crystal & space group & method & remark & energy of mixing from Cu2O and Ag2O in the Pn-3m structure [meV/atom] \\
\hline
Cu$_3$AgO$_2$ & R$\bar{3}$m & PET-OMAD-S (machine-learned potential) & doubtful: the cell and its end members may not have kept one structure & -34.49 \\